Calculated properties

At the r²SCAN+rVV10 level, tricarbonyl(trimethylenemethane)ruthenium adsorbed on a full inhibitor layer of butanoic acid (bound by nPrCOOH → C4H7O2* + ½ H2; 6.3 per nm²), less one molecule per cell, on bare Ru(0001) slab (surface cell area 1.57 nm²) (remark: not checked against measurements) shows a molecular adsorption energy (negative if bound) of -0.38 eV.

According to r²SCAN+rVV10, bis(ethylcyclopentadienyl)ruthenium adsorbed on a full inhibitor layer of aniline (bound by aniline → C6H6N* + ½ H2; 4.3 per nm²), less one molecule per cell, on NiAl(110) (clean surface) (surface cell area 0.92 nm²) (remark: not checked against measurements; crowded by its periodic images) has a molecular adsorption energy (negative if bound) of -0.86 eV.

At the r²SCAN+rVV10 level, H2 adsorbed on a full inhibitor layer of butyl(dimethylamino)dimethylsilane (bound by SiMe2(nBu)(NMe2) → SiC8H20N* + ½ H2; 2.0 per nm²) on bare W(110) (1.48 nm² cell) (remark: this method missed its lab check on layers' densities and losses) shows a molecular adsorption energy (negative if bound) of -0.06 eV.

At the rev-vdW-DF2//r²SCAN+rVV10 level, MoCl5 adsorbed on Si(100)-(2×1), with one Cl on each dimer atom (1.18 nm² cell) (remark: not checked against measurements) shows a molecular adsorption energy (negative if bound) of -0.35 eV.

At the r²SCAN+rVV10 level, bis(ethylcyclopentadienyl)ruthenium adsorbed on a full inhibitor layer of acetic acid (bound by AcOH + OH* → C2H3O2* + H2O; 4.1 per nm²), less one molecule per cell, on a-MoO₃ with 4.1 OH/nm² (Mo native oxide model) (surface cell area 1.46 nm²) (remark: not checked against measurements; a structure isn't fully relaxed; one patch of a glass that a learned potential made; the reference layer relaxed to a lower form) shows a molecular adsorption energy (negative if bound) of -0.76 eV.

According to r²SCAN+rVV10, tricarbonyl(trimethylenemethane)ruthenium adsorbed on a full inhibitor layer of (dimethylamino)dimethyl(octyl)silane (bound by SiMe2(nOct)(NMe2) → SiC12H28N* + ½ H2; 1.3 per nm²), less one molecule per cell, on bare Cu(111) slab (surface cell area 1.48 nm²) (remark: not checked against measurements) has a molecular adsorption energy (negative if bound) of -1.25 eV.

At the optB88-vdW//r²SCAN+rVV10 level, Hf(NO3)4 adsorbed on a full inhibitor layer of acetic acid (bound by AcOH + OH* → C2H3O2* + H2O; 6.7 per nm²), less one molecule per cell, on OH-terminated amorphous HfO₂ (6.7 OH nm⁻²) (surface cell area 1.19 nm²) (remark: not checked against measurements; includes a rearrangement of the surface; one patch of a glass that a learned potential made) shows a molecular adsorption energy (negative if bound) of -1.63 eV.

According to rev-vdW-DF2//r²SCAN+rVV10, (dimethylamino)dimethyl(octyl)silane adsorbed on TiN(100) (clean surface) (surface cell area 1.78 nm²) (remark: not checked against measurements; crowded by its periodic images) has a molecular adsorption energy (negative if bound) of -1.55 eV.

According to r²SCAN+rVV10, MoCl5 adsorbed on a full inhibitor layer of pinacolborane (bound by HBpin + H* → BC6H12O2* + H2; 2.7 per nm²), less one molecule per cell, on OH-terminated amorphous Al₂O₃ (7.2 OH nm⁻²) (surface cell area 1.11 nm²) (remark: not checked against measurements; includes a rearrangement of the surface; one patch of a glass that a learned potential made; the slab has a lower form) has a molecular adsorption energy (negative if bound) of -1.40 eV.

According to rev-vdW-DF2//r²SCAN+rVV10, bis(ethylcyclopentadienyl)ruthenium adsorbed on a full inhibitor layer of (dimethylamino)trimethylsilane (bound by SiMe3(NMe2) → SiC3H9* + C2H6N*; 1.1 per nm²) on Mo(110) surface covered by half a monolayer of oxygen on triply coordinated sites in a (2×1) pattern (surface cell area 1.82 nm²) (remark: not checked against measurements) has a molecular adsorption energy (negative if bound) of -0.79 eV.

At the HSE06-D3(BJ)//r²SCAN+rVV10 level, trimethylgallium adsorbed on a full inhibitor layer of (dimethylamino)trimethylsilane (bound by SiMe3(NMe2) + H* → SiC3H9* + C2H7N; 2.8 per nm²) on OH-terminated amorphous SiO₂ (4.1 OH nm⁻²) (surface cell area 1.45 nm²) (remark: not checked against measurements; one patch of a glass that a learned potential made; the slab has a lower form) shows a molecular adsorption energy (negative if bound) of -0.53 eV.

At the optB88-vdW//r²SCAN+rVV10 level, bis(ethylcyclopentadienyl)ruthenium adsorbed on a full inhibitor layer of 1,2-ethanedithiol (bound by ethanedithiol + NH2* → C2H5S2* + NH3; 3.4 per nm²) on non-crystalline Si₃N₄ with 4.3 surface NH₂ and 4.3 surface NH per square nanometer (surface cell area 1.16 nm²) (remark: not checked against measurements; crowded by its periodic images; one patch of a glass that a learned potential made; the reference layer relaxed to a lower form; the slab has a lower form) shows a molecular adsorption energy (negative if bound) of -0.96 eV.

According to optB88-vdW//r²SCAN+rVV10, H2O adsorbed on a full inhibitor layer of butylphosphonic acid (bound by BuPO3H2 → PC4H10O3* + ½ H2; 5.4 per nm²) on bare Co(0001) slab (surface cell area 1.47 nm²) (remark: r2SCAN+rVV10 missed its lab check on layers' densities and losses) has a molecular adsorption energy (negative if bound) of 0.00 eV.

According to r²SCAN+rVV10, H2 adsorbed on disordered RuO2 layer on Ru(0001), with 3.8 OH per nm² (a model of ruthenium's native oxide), carrying the product of O-H* + MoO2Br2 → O-MoO2Br* + HBr (surface cell area 1.57 nm²) (remark: not checked against measurements; one patch of a glass that a learned potential made) has a molecular adsorption energy (negative if bound) of -0.10 eV.

At the HSE06-D3(BJ)//r²SCAN+rVV10 level, H2 adsorbed on Cu2O(100) with 5.6 bridging OH per nm² (a model of copper's native oxide), carrying the product of Ru(cymene)(chd) → C16H21Ru* + H* (by C-H scission, and then H2O leaves to the gas, taking the surface's OH with it) (surface cell area 1.43 nm²) (remark: not checked against measurements; the precursor's own reaction is doubtful) shows a molecular adsorption energy (negative if bound) of -0.12 eV.

According to optB88-vdW//r²SCAN+rVV10, MoCl5 adsorbed on a full inhibitor layer of (dimethylamino)trimethylsilane (bound by SiMe3(NMe2) → SiC5H14N* + ½ H2; 1.9 per nm²), less one molecule per cell, on bare Ir(111) (1.59 nm² cell) (remark: not checked against measurements) has a molecular adsorption energy (negative if bound) of -3.67 eV.